Compound & Symmetry & Method & Average DOS within approximately ±0.4 eV of the Fermi level [states/eV per atom] & Highest Γ-point phonon frequency of the simulation cell [cm-1] & Enthalpy of mixing ΔH_mix from the Pnma end members HgO and CdO [meV atom⁻¹] \\
\hline
Cd3HgO4 & P2/m & rVV10 & 0.211 & 369.9 & 34.84 \\